Calculated properties

We ran RPBE//rev-vdW-DF2 on the cleavage of adsorbed BN(C(CH3)(NCH3))(CH3) into surface-bound N,N'-dimethylacetamidinate and B* on the (0001) face of ruthenium (Me-amd: N,N'-dimethylacetamidinate) and found that its barrier height from the adsorbed reactant to the transition state is 1.38 eV.